{"formula": "TaB₂", "sg": "P6/mmm", "case": "interstitial Cl diffusion, highest-lying saddle configuration for diffusion in 3D, chlorine neighboured by 2 B, host boron dislodged from lattice sites", "xc": "r2SCAN", "remark": "the real crystal is probably full of vacancies, unlike this ideal one", "minimum Cl-B distance [Å]": 1.68, "off-centre distance of chlorine from the closest ideal boron site (vacated) [Å]": 1.00, "Cl jump distance [Å]": 0.89}
{"formula": "TiB₂", "sg": "P6/mmm", "case": "interstitial Cl atom (Clᵢ), ground-state configuration, Cl adjacent to 1 B and 3 Ti", "xc": "r2SCAN", "minimum Cl-B distance [Å]": 1.71, "minimum Cl-Ti distance [Å]": 2.11, "separation of the chlorine atom from the closest ideal Cl-neighboring boron lattice site [Å]": 1.24}